r²SCAN+rVV10 run on PaS₂ in No. 164 finished: volume = 28.3 Å³/atom
r2SCAN meta-GGA run on TaAlSi in Fdd2 finished: bulk modulus = 170 GPa
r2SCAN meta-GGA run on CaTi₃O₇ in No. 11, (201) surface plane finished: surface energy = 0.85 J/m2
r2SCAN meta-GGA run on Ca₇HgO₈ in No. 225 finished: bulk modulus = 118 GPa
r2SCAN meta-GGA run on Ni₃Te in No. 139 finished: energy of formation = -0.05 eV/atom
DFT (PBEsol) run on Sc3WRe5 in R-3m finished: density = 13.53 g/cm³, energy above competing phases = -4 meV/atom, states at Fermi level = 0.57 per eV per atom
r2SCAN meta-GGA run on Ba2(SO4)2·H2O in P3121 finished: volume = 15.0 Å³/atom
r2SCAN meta-GGA run on MgHfS2 in P63/mmc finished: volume = 17.3 Å³/atom